Computed values

When SnPb4Se5 (space group R-3m) (+2.4% uniaxial strain along [1-100]) is calculated with r²SCAN, the calculated minimum direct band gap is 0.436 eV.
When Cs2CoSeSF (space group Cm, No. 8) is calculated with r²SCAN, the calculated minimum direct band gap is 1.280 eV.
We ran HSE06+D3 on C5H5Cl3Ti (space group P2_1/m, No. 11) (P = 1.5 GPa) and found that its calculated minimum direct band gap is 3.822 eV.
When Cu2CdSiS4 (space group Pmn2_1, No. 31) is calculated with HSE, the calculated minimum direct band gap is 2.370 eV. Experimentally, it has a band gap of 2.45 eV (orthorhombic).